Simulation summary

Task: estimate the HSE06 result for SrEuPd2As2 (space group Imm2).
Answer: theoretical bandgap 0.0 eV

Q: What does HSE06 give for Cd2SnSe3S (space group Cm, no. 8) (+3.6% [001] uniaxial strain)?
A: The theoretical bandgap is 2.1 eV.

Task: estimate the HSE12 result for TiAlMo5 (space group Fmm2).
Answer: theoretical bandgap 0.0 eV

Task: estimate the HSE12s result for Mo2CrTaN4 (space group P-3m1, no. 164) (cell parameters taken from Mo2CrRuN4).
Answer: theoretical bandgap 0.0 eV

Q: What does r2SCAN give for Sc4Mn2Fe2Si3Ge (space group Pm)?
A: The theoretical bandgap is 0.0 eV.

Q: What does r2SCAN give for TiSHCl (space group R3m) (+1.6% biaxial strain in the (0001) plane, other dimensions held)?
A: The theoretical bandgap is 1.5 eV.

Task: estimate the SCAN+rVV10 result for NiCd6 (space group R-3m, no. 166) (cell parameters taken from NiAg6).
Answer: theoretical bandgap 0.0 eV

Task: estimate the GLLB-SC result for epsilon-indium(III) sulfide (+0.75% [0001] uniaxial strain).
Answer: theoretical bandgap 1.5 eV
In experiments on unstrained In2S3 (β, I41/amd), the band gap is 2.0 eV (direct).

Q: What does GW (G0W0 from r²SCAN) give for alpha-CF4 (space group C2/c) (+1.5% biaxial strain in the (001) plane)?
A: The theoretical bandgap is 14.6 eV.

Task: estimate the GW (G0W0 from PBE) result for Mg2GeTe4 (space group I-42m, no. 121) (cell parameters taken from Mg2SiTe4).
Answer: theoretical bandgap 2.0 eV

Task: estimate the DD-r²SCANH result for Fr3YLu2S6 (space group C2/m) (at 2 GPa).
Answer: theoretical bandgap 3.6 eV

Task: estimate the MVS result for Hf2Pt2GaBi (space group Pmn21, no. 31).
Answer: theoretical bandgap 0.7 eV

Task: estimate the HSE06 result for CoNiAgCu (space group Pmm2, no. 25) (+1% [001] uniaxial strain).
Answer: theoretical bandgap 0.0 eV

Q: What does PBEsol give for hafnia (HfO2) (space group Pbcn, no. 60) (+1.5% [001] uniaxial strain)?
A: The theoretical bandgap is 4.7 eV.
In the lab, unstrained HfO2 (phase not stated) shows a band gap of 5.6 eV.

Q: What does HSE06 give for MoNb2Si3Ge3 (space group C2)?
A: The theoretical bandgap is 0.0 eV.

Q: What does r²SCANh give for Ca4HfPtO8 (space group P2/m, no. 10)?
A: The theoretical bandgap is 2.6 eV.

Q: What does HSE06@PBE give for Rb2AgLaCl6 (space group Fm-3m, no. 225) (ε_biax = +1.5% in the (110) plane)?
A: The theoretical bandgap is 4.8 eV.

Task: estimate the AM05 result for LaFe4Al8 (space group I4/mmm, no. 139) (ε_biax = -1.5% in the (001) plane).
Answer: theoretical bandgap 0.0 eV

Q: What does r2SCAN give for UAuSb2 (space group P4/nmm, no. 129) (ε_biax = +2% in the (001) plane)?
A: The theoretical bandgap is 0.0 eV.

Task: estimate the HSE06+D3 result for Al4Te4BrClI2 (space group P1, no. 1).
Answer: theoretical bandgap 2.7 eV

Task: estimate the HSEsol result for GeSe3 (space group P21/m, no. 11).
Answer: theoretical bandgap 0.2 eV
In the lab, GeSe3 (amorphous) shows an optical gap of 2.04 eV (film, evaporated, as-deposited, Tauc plot).

Q: What does GW (G0W0 from r²SCAN) give for Al3VO7 (space group R3m, no. 160)?
A: The theoretical bandgap is 6.3 eV.

Q: What does PBE0 give for ScAg2AsS4 (space group P2/m, no. 10)?
A: The theoretical bandgap is 1.5 eV.

Q: What does mBEEF give for arsenic monosulfide (AsS) (space group P63mc, no. 186)?
A: The theoretical bandgap is 0.0 eV.
Experimentally, AsS (α-realgar, P21/c) has a band gap of 2.4 eV.

Q: What does HSE06+D3 give for C10H12P2O4 (space group P-1, no. 2) (under 0.5 GPa pressure)?
A: The theoretical bandgap is 4.8 eV.

Task: estimate the rev-vdW-DF2 result for TeAsI (space group P21/m).
Answer: theoretical bandgap 0.9 eV

Q: What does HSE06 give for AgZnGaSe3 (space group Cm, no. 8) (+1.5% [010] uniaxial strain, lateral dimensions fixed)?
A: The theoretical bandgap is 1.0 eV.

Q: What does rVV10 give for C8H10N2 (space group P21/c, no. 14) (under 6 GPa pressure) (remark: doubtful: the cell isn't fully relaxed)?
A: The theoretical bandgap is 5.3 eV.

Q: What does HSE06 give for RbCrS2O8 (space group P-3, no. 147)?
A: The theoretical bandgap is 5.1 eV.

Q: What does PBEsol give for CsCrTe2 (space group R3m, no. 160)?
A: The theoretical bandgap is 0.6 eV.

Q: What does r²SCAN0 give for silica (SiO2) (space group Ama2, no. 40) (under 4 GPa pressure)?
A: The theoretical bandgap is 9.0 eV.
When SiO2 (amorphous, fused silica) at ambient pressure is measured, the band gap is 9.0 eV (298 K).

Task: estimate the HSEsol result for CuAgGa4As2Te4 (space group C222, no. 21) (under 8 GPa pressure).
Answer: theoretical bandgap 1.2 eV